At the SCAN+rVV10 level, a substitutional phosphorus impurity at the nitrogen site (P_N) in tetragonal ZnTiN2 (zinc titanium nitride) (I-42d) (1 in 16) (remark: doubtful: it includes the strain energy of another functional's geometry) shows an energy of substitution of 2.33 eV. At the DFT-r2SCAN level, a substitutional gold impurity at the copper site (Au_Cu) in tetragonal Y-Cu-Al compound YCu4Al2 (I4/mmm) (1 in 16) shows an energy of substitution of -0.53 eV.